Compound & Space group & expt. & Theory & Result \\
\hline
LaMoN3 & R3c & - & r2SCAN meta-GGA & in-plane (ab) electron effective mass 0.89 m_e; electron effective mass along the c axis 0.72 m_e \\
K3NaP2O7 & C2221 & - & r2SCAN meta-GGA & electron effective mass along the c axis 0.51 m_e; electron effective mass along a 0.54 m_e; electron effective mass along b 0.54 m_e \\
NaCe₂Ag₃S₆ & C2/m, monoclinic & - & r2SCAN meta-GGA & electron effective mass along b 18 m_e \\
SrCd2P2 & P-3m1 & - & r2SCAN meta-GGA & in-plane (ab) electron effective mass 0.13 m_e; electron effective mass along the c axis 0.48 m_e \\
K₃TaPoSe₃ & R3m, rhombohedral & - & r²SCAN+rVV10 & in-plane (ab) electron effective mass 1.9 m_e; electron effective mass along the c axis 0.89 m_e \\
RbYPuBr₆ & P3̄1c, trigonal & - & r²SCAN+rVV10 & in-plane (ab) electron effective mass 4.8 m_e; electron effective mass along the c axis 21 m_e \\
Ag2S & Cmcm & Ag2S (β): electron mass = 0.23 m_e & r2SCAN meta-GGA & electron effective mass along a 0.18 m_e; electron effective mass along the c axis 0.50 m_e; electron effective mass along b 0.52 m_e \\
Cs₂Hg₆S₇ & P4₂nm, tetragonal & - & r²SCAN+rVV10 & in-plane (ab) electron effective mass 0.22 m_e; electron effective mass along the c axis 0.17 m_e \\
Rb2CeNpN4 & P2/m & - & r2SCAN meta-GGA & electron effective mass along b 4.8 m_e; electron mass in a direction 7° away from the perpendicular to the b–c plane 8.6 m_e; electron effective mass in a direction tilted 7 degrees from the c axis 23 m_e \\
Na3BiHg2O6 & C2/m & - & r2SCAN meta-GGA & electron effective mass along b 0.28 m_e; electron mass in a direction 13° away from the perpendicular to the b–c plane 0.30 m_e; electron effective mass in a direction tilted 13 degrees from the c axis 0.34 m_e \\
Cs₂SrV₄O₁₂ & P4/mmm, tetragonal & - & r2SCAN meta-GGA & in-plane (ab) electron effective mass 3.4 m_e; electron effective mass along the c axis 3.1 m_e \\
Ruddlesden-Popper Sr3Fe2O6 & I4/mmm & - & r²SCAN+U & in-plane (ab) electron effective mass 1.2 m_e; electron effective mass along the c axis 1.5 m_e \\